Calculated properties

zero-bias MIM junction of FE Hf0.5Zr0.5O2(111) (Pca2_1) with Ru(0001) on both sides, 6 cation planes thick, ordered alloy, hcp Ru strained to fit the film, abrupt single-domain model, polarization relative to cubic fluorite, W replacing the metal in the top electrode's first plane, P pointing away from the top interface; LDA on r2SCAN+rVV10 geometries (remark: the same calculation in HSE06 missed its lab check); electron barrier (interface that the polarization points away from) 1.27 eV; electron barrier (interface that the polarization points toward) 1.71 eV; hole barrier (interface that the polarization points away from) 2.68 eV; hole barrier (interface that the polarization points toward) 2.24 eV
wurtzite-type Al0.86B0.14N(0001) layer contacted on both sides by grounded MoSi2(110) electrodes, 8 cation planes thick, ordered alloy with zigzag chains of the rarer cation, tetragonal MoSi2 strained to fit the film, abrupt single-domain model; PBEsol with a finer k-mesh on r2SCAN+rVV10 geometries (remark: the same calculation in HSE06 missed its lab check; an electrode reconstructed); electron barrier (interface that the polarization points away from) 2.44 eV; electron barrier (interface that the polarization points toward) 2.10 eV; hole barrier (interface that the polarization points away from) 1.96 eV; hole barrier (interface that the polarization points toward) 2.30 eV
zero-bias MIM junction of FE Hf0.5Zr0.5O2(001) (Pca2_1) with Mo(110) on both sides, thickness 8 cation planes, ordered alloy, bcc Mo electrodes strained onto the film, abrupt single-domain, P with respect to cubic fluorite, top interface with its first electrode layer replaced by Ru, P directed toward the top; RPBE on r2SCAN+rVV10 geometries (remark: the same calculation in HSE06 missed its lab check; an electrode reconstructed); electron barrier (interface that the polarization points away from) 1.52 eV; electron barrier (interface that the polarization points toward) 2.36 eV; hole barrier (interface that the polarization points away from) 2.65 eV; hole barrier (interface that the polarization points toward) 1.82 eV
shorted FeCAP made of (001)-oriented Pca21 Hf0.5Zr0.5O2 and (111)-oriented, titanium-terminated TiN electrodes, 8 cation planes thick, ordered alloy, rock-salt TiN strained to fit the film, abrupt single-domain model, polarization counted from cubic fluorite, with W in place of all the outermost cations and 1 O added for each outermost cation at its top interface, polarized toward the top interface; r2SCAN+rVV10 (remark: the same calculation in HSE06 missed its lab check; sensitive to spin); electron barrier (interface that the polarization points away from) 1.08 eV; electron barrier (interface that the polarization points toward) 2.25 eV; hole barrier (interface that the polarization points away from) 3.59 eV; hole barrier (interface that the polarization points toward) 2.42 eV